According to PBEsol, LaY5Al2O12 (Cm) has an excess enthalpy over a mechanical mixture of Cmc21 La3AlO6 and Cmc21 Y3AlO6 of 9.717 meV/atom.